First-principles data

Q: What does HSE06 give for oxygen vacancy with incorporated fluorine near the interface between amorphous Al2O3 and the amorphous In3GaZn2O8 beneath it (2.6 Å deep in a-In3GaZn2O8, measured from interface 1) (remark: one site in one model; not checked against measurements)?
A: The binding energy (positive if bound) relative to interstitial F 5.9 Å into the amorphous In3GaZn2O8 (Fermi level at the CBM of amorphous In3GaZn2O8) is 1.25 eV.